First-principles data

Compound & Space group & Theory & Remark & Result & experiment \\
\hline
FePd (iron palladium) & R$\bar{3}$m & r2SCAN meta-GGA & - & electronic density of states near the Fermi level (within about 0.2 eV) 0.854 states/eV per atom; ⟨v$_{F}$⟩ 3.946 10⁵ m/s; spin polarisation of the electronic states near the Fermi level -68.96 %; largest local magnetic moment (spin contribution) 3.161 Bohr magnetons & FePd (CuAuI type, P4/mmm): ordered moment 2.85 μB (for Fe) \\
VTa2N3 & P-6m2 & DFT-LDA & doubtful & electronic density of states near the Fermi level (within about 0.2 eV) 0.085 states/eV per atom & - \\